Computed values

[r²SCAN+rVV10] clean TiN(100) surface, reaction [C6H6N]* + Ru(cymene)(chd) → [C6H6N]Ru(cymene)* + chd (Ru(cymene)(chd) = (1,3-cyclohexadiene)(p-cymene)ruthenium) at a full inhibitor layer of aniline (bound by aniline → C6H6N* + ½ H2; 4.5 per nm²), less one molecule per cell,, 1.78 nm² cell (remark: a spectator ligand has slipped on or left its metal; an unconfirmed saddle): q_Bader of the reacting N atom at the transition state = -1.28 e, q_Bader of the reacting Ru atom at the transition state = 0.71 e
[r²SCAN+rVV10] clean Cu(111) surface, reaction [C3H2N2]H* + Ru(EtCp)2 → [C3H2N2]Ru(EtCp)* + EtCpH (Ru(EtCp)2 = bis(ethylcyclopentadienyl)ruthenium) at a full inhibitor layer of imidazole (bound by imidazole → C3H3N2* + ½ H2; 6.1 per nm²), less one molecule per cell,, 1.48 nm² cell (remark: a spectator ligand has slipped on or left its metal; an unconfirmed saddle): q_Bader of the reacting N atom at the transition state = -1.23 e, q_Bader of the reacting H atom at the transition state = 0.00 e, q_Bader of the reacting Ru atom at the transition state = 0.83 e, q_Bader of the reacting C atom at the transition state = -0.08 e
[r²SCAN+rVV10] a-Si3N4 with 4.3 NH2/nm² and 4.3 NH/nm², reaction N-H* + MoCp2H2 → N-MoH2(C5H5)* + CpH (MoCp2H2 = bis(cyclopentadienyl)dihydridomolybdenum) at a full inhibitor layer of acetic acid (bound by AcOH + NH2* → C2H3O2* + NH3; 4.3 per nm²), less one molecule per cell,, 1.16 nm² cell (remark: one patch of a glass that a learned potential made; the slab has a lower form): q_Bader of the reacting N atom at the transition state = -1.66 e, q_Bader of the reacting H atom at the transition state = 0.30 e, q_Bader of the reacting Mo atom at the transition state = 1.42 e, q_Bader of the reacting C atom at the transition state = -0.15 e
[r²SCAN+rVV10] (001)-oriented monoclinic HfO2 with an aminated surface of 3.8 NH2 bridges and 3.8 OH bridges per nm², reaction N-H* + HfCl4 → N-HfCl3* + HCl at a full inhibitor layer of butanethiol (bound by BuSH + NH2* → C4H9S* + NH3; 3.8 per nm²), less one molecule per cell,, 1.06 nm² cell (remark: an unconfirmed saddle; the slab has a lower form): q_Bader of the reacting N atom at the transition state = -1.55 e, q_Bader of the reacting H atom at the transition state = 0.31 e, q_Bader of the reacting Hf atom at the transition state = 2.48 e, q_Bader of the reacting Cl atom at the transition state = -0.36 e
[r²SCAN+rVV10] clean Mo(110) surface, reaction [C6H6N]* + MoF6 → F* + [C6H6N]MoF5* at a full inhibitor layer of aniline (bound by aniline → C6H6N* + ½ H2; 2.6 per nm²), 1.54 nm² cell: q_Bader of the reacting N atom at the transition state = -1.24 e, q_Bader of the reacting F atom at the transition state = -0.70 e